Computed values

HSE06 gives a pair made of substitutional selenium and substitutional gold in diamond cubic Si (charge +1, spin 1, about C3v symmetry, nucleus: Si with 4 Si at 2.35 to 2.36 Å, 5.84 Å from the atom with the most spin, mean of 3 alike) (remark: the ground state is unsure; the isotropic part lacks core polarization) a smallest-magnitude principal value of the ²⁹Si hyperfine tensor of -4.40 MHz, a median-magnitude eigenvalue of A(²⁹Si) of -4.54 MHz and a ²⁹Si principal hyperfine coupling constant of largest magnitude of -8.73 MHz.

HSE06 gives iridium on the silicon site in beta-Si₃N₄ (charge 0, spin 1/2, about Cs symmetry, nucleus: Si with 4 N at 1.71 to 1.72 Å, 3.14 Å from the atom with the most spin) (remark: the isotropic part lacks core polarization) a smallest-magnitude principal value of the ²⁹Si hyperfine tensor of -9.75 MHz, a median-magnitude eigenvalue of A(²⁹Si) of -10.0 MHz and a ²⁹Si principal hyperfine coupling constant of largest magnitude of -15.0 MHz.

HSE06 gives C on N's site next to P on Si's site in Si2N2O (Cmc21) (charge -1, spin 1/2, about C1 symmetry, nucleus: Si with 1 O at 1.63 Å and 3 N at 1.71 to 1.74 Å, 3.0 Å from the atom with the most spin) (remark: this charge is never the stable one; the isotropic part lacks core polarization) a smallest-magnitude principal value of the ²⁹Si hyperfine tensor of -24.2 MHz, a median-magnitude eigenvalue of A(²⁹Si) of -24.6 MHz and a ²⁹Si principal hyperfine coupling constant of largest magnitude of -30.1 MHz.

HSE06 predicts that magnesium on the silicon site in 3C-SiC (3C polytype, charge +1, spin 3/2, about Td symmetry, nucleus: Si with 4 C at 1.88 to 1.89 Å, 3.42 Å from the atom with the most spin, mean of 12 alike) (remark: the isotropic part lacks core polarization) has a smallest-magnitude principal value of the ²⁹Si hyperfine tensor of 1.19 MHz, a median-magnitude eigenvalue of A(²⁹Si) of 1.45 MHz and a ²⁹Si principal hyperfine coupling constant of largest magnitude of 1.56 MHz.

HSE06 predicts that a pair made of an interstitial lithium atom and aluminum on the silicon site in alpha-quartz SiO₂ (charge +1, spin 1/2, about C1 symmetry, nucleus: Si with 4 O at 1.59 to 1.69 Å, 1.69 Å from the atom with the most spin) (remark: HSE06, which gave the structure, may spread the hole too far; the isotropic part lacks core polarization) has a smallest-magnitude principal value of the ²⁹Si hyperfine tensor of 28.1 MHz, a median-magnitude eigenvalue of A(²⁹Si) of 29.1 MHz and a ²⁹Si principal hyperfine coupling constant of largest magnitude of 30.4 MHz.

HSE06 gives a pair made of nitrogen on the oxygen site and fluorine on the oxygen site in zircon-type ZrSiO₄ (charge +1, spin 1/2, about Cs symmetry, nucleus: Si with 3 O at 1.62 to 1.63 Å and 1 N at 1.74 Å, 1.74 Å from the atom with the most spin) (remark: the isotropic part lacks core polarization) a smallest-magnitude principal value of the ²⁹Si hyperfine tensor of 32.1 MHz, a median-magnitude eigenvalue of A(²⁹Si) of 33.2 MHz and a ²⁹Si principal hyperfine coupling constant of largest magnitude of 35.7 MHz.

HSE06 predicts that Au on Si's site in zinc-blende SiGe (F-43m) (an ordered alloy, charge +1, spin 1, about C1 symmetry, nucleus: Si with 4 Ge at 2.38 to 2.40 Å, 3.99 Å from the atom with the most spin) (remark: the ground state is unsure; the isotropic part lacks core polarization) has a smallest-magnitude principal value of the ²⁹Si hyperfine tensor of -1.55 MHz, a median-magnitude eigenvalue of A(²⁹Si) of -2.26 MHz and a ²⁹Si principal hyperfine coupling constant of largest magnitude of -8.92 MHz.